First-principles data

a-InGaZnO (In:Ga:Zn = 1:4:1), O atom (bonded to 3 Ga; to 1 In and 3 Ga without the defect; 3.03 Å from the defect) at an O vacancy (charge 0; the missing O was bonded to 3 In and 1 Ga; nearest metals Ga at 1.6 Å, In at 1.8 Å, In at 2.6 Å, In at 2.7 Å and Ga at 3.2 Å)
functional: HSE06 on r²SCAN geometries
remark: such values missed their lab check; a learned potential made the glass
C_Q(¹⁷O): 3.52 MHz